DFT results

r2SCAN predicts that Y$_{2}$NH$_{3}$ (space group I-42d) has a shear modulus of 56 GPa and a Young's modulus of 138 GPa. r2SCAN predicts that Zr$_{3}$TaN$_{4}$ (space group R-3m) has a shear modulus of 161 GPa and a Young's modulus of 406 GPa. r2SCAN predicts that InGaSb$_{2}$ (space group I-42d) has a shear modulus of 28 GPa and a Young's modulus of 70 GPa. r2SCAN+rVV10 predicts that K$_{2}$S$_{2}$ (space group P-62m) has a shear modulus of 11 GPa and a Young's modulus of 28 GPa. r2SCAN+rVV10 gives Ge$_{3}$I$_{4}$Br$_{2}$ (space group P-3m1) a shear modulus of 10 GPa and a Young's modulus of 25 GPa. r2SCAN gives Y$_{4}$Ge$_{2}$N (space group I4/mmm) a shear modulus of 53 GPa and a Young's modulus of 132 GPa. r2SCAN predicts that Ac2Ni2Ga (space group Immm) has a shear modulus of 20 GPa and a Young's modulus of 53 GPa. r2SCAN+rVV10 gives HgSnAs2 (space group I-42d) a shear modulus of 25 GPa and a Young's modulus of 66 GPa.